DFT results

Compound  System  Method  Remark  Result
α-cristobalite SiO2(101) with 4.9 single silanols per nm²  band of the bend of OH bonded to Si (the highest in wavenumber of 3 such; one mode per cell) at the reacting site after the step O-H* + SiPh(OMe)3 → O-SiPh(OMe)2* + MeOH, 1.6 nm² cell  DFT (PBEsol)  not checked against measurements; another conformer than in r2SCAN+rVV10; the product may have lower forms  surface-normal component of the infrared intensity per cell 7.6 km/mol
bare Ru(0001)  band of the up-and-down vibration of H bonded to three Ru (one mode per cell) at the reacting site after the step NH3 → NH2* + H* (NH3 dissociates at a bond to H), 1.0 nm² cell  r2SCAN+rVV10  not checked against measurements; the product may have lower forms  surface-normal component of the infrared intensity per cell 0.2 km/mol
hydroxylated m-HfO$_{2}$(001) surface at a bridging OH coverage of 7.6 nm⁻²  band of the bend of OH bonded to two Hf (the highest in wavenumber of 4 such; 2 modes per cell) at the reacting site after the step O-H* + O-HfCl3* → (O)2HfCl2* + HCl (earlier: HfCl4 binds at O-H and loses Cl as HCl; one surface proton had also moved), 1.1 nm² cell  rev-vdW-DF2  not checked against measurements; the product may have lower forms  surface-normal component of the infrared intensity per cell 0.3 km/mol
otherwise H-passivated Si(001)-(2×1) surface  band of the antisymmetric Ge-H stretch of GeH2 bonded to two Ge (one mode per cell) at the reacting site after the step Ge2H6(g) → Ge2H5* + H* (at the two atoms of one dimer (bare Ge and bare Ge)), 2.4 nm² cell  r2SCAN+rVV10  not checked against measurements; the product may have lower forms  surface-normal component of the infrared intensity per cell 9.3 km/mol
amorphous InGaZnO$_{4}$ slab bearing 6.9 OH per square nanometer of surface  band of the Si-H stretch of SiH2 bonded to N and O (the lower in wavenumber of 2 such; one mode per cell) at the reacting site before the step O-H* + O-SiH2(NEt2)* → (O)2SiH2* + HNEt2 (earlier: SiH2(NEt2)2 binds at O-H and loses NEt2 as HNEt2), 1.2 nm² cell  rev-vdW-DF2  not checked against measurements; one small patch, and a learned potential made the glass  surface-normal component of the infrared intensity per cell 40 km/mol
adsorbate-free Mo(110)  band of the Mo-O stretch of O bonded to C and three Mo (the higher in wavenumber of 2 such; one mode per cell) at the reacting site before the step OMe* → O* + CH3* (earlier: OMe is adsorbed alone), 1.1 nm² cell  DFT (PBEsol)  not checked against measurements  surface-normal component of the infrared intensity per cell 0.0 km/mol
β-Si3N4(10-10) with 4.5 NH2 and 4.5 NH per nm²  band of the scissor of NH2 bonded to Si (one mode per cell) at the reacting site after the step N-H* + SiMe3(NMe2) → N-SiMe3* + HNMe2, 1.3 nm² cell  rev-vdW-DF2  not checked against measurements; the product may have lower forms  surface-normal component of the infrared intensity per cell 5.6 km/mol
(OH + H)/AlN(10$\bar{1}$0) at full coverage (one OH atop each surface Al, one H atop each surface N)  band of the bend of NH bonded to three Al (the higher in wavenumber of 2 such; one mode per cell) at the reacting site before the step O-H* + HfCl4 → O-HfCl3* + HCl, 0.9 nm² cell  DFT (PBEsol)  not checked against measurements; rough, from few k-points  integrated IR absorption intensity per cell, summed over both in-plane polarisations 150 km/mol
OH-terminated α-Al$_{2}$O$_{3}$(0001) with 15.3 bridging OH nm⁻²  band of the Al-O stretch of OH bonded to two Al and Hf (mixed with the Hf-O stretch of OH bonded to Hf; one mode per cell) at the reacting site after the step O-HfCl3* + H2O → O-HfCl2(OH)* + HCl (earlier: HfCl4 binds at O-H and loses Cl as HCl), 1.4 nm² cell  DFT (PBEsol)  not checked against measurements; the product may have lower forms; less sure, as it couples to atoms that were held  surface-normal component of the infrared intensity per cell 5.2 km/mol
clean Si0.5Ge0.5(001)-2×1  band of the symmetric Si-H stretch of SiH2 bonded to two Si (one mode per cell) at the reacting site after the step Si2H6(g) → Si2H5* + H* (at the two atoms of one dimer (bare Si and bare Si)), 2.5 nm² cell  DFT (PBEsol)  not checked against measurements; the product may have lower forms  surface-normal component of the infrared intensity per cell 17 km/mol
adsorbate-free W(110)  band of the Mo-C stretch of C bonded to Mo and O (mixed with the skeletal bend at C bonded to Mo and O; 2 modes per cell) at the reacting site after the step Mo(CO)6 → Mo(CO)5* + CO*, 1.1 nm² cell  rev-vdW-DF2  not checked against measurements; the product may have lower forms  surface-normal component of the infrared intensity per cell 1.6 km/mol
Ge(100)-(2×1), with one H on each dimer atom  band of the rock of CH3 bonded to C (mixed with the rock of CH2 bonded to C and N; the 2nd highest in wavenumber of 3 such; one mode per cell) at the reacting site after the step Ge-H* + Hf(NEtMe)4 → Ge-Hf(NEtMe)3* + HNEtMe, 1.3 nm² cell  r2SCAN+rVV10  not checked against measurements; the product may have lower forms  surface-normal component of the infrared intensity per cell 0.2 km/mol
adsorbate-free Ir(111)  band of the scissor of CH2 bonded to C and Ir (mixed with the C-C stretch of CH2 bonded to C and Ir; one mode per cell) at the reacting site after the step Pt(MeCp)Me3 → C9H15Pt* + H* (Pt(MeCp)Me3 dissociates at a C-H bond of the ring's methyl), 1.0 nm² cell  r2SCAN+rVV10  not checked against measurements; the product may have lower forms  surface-normal component of the infrared intensity per cell 0.1 km/mol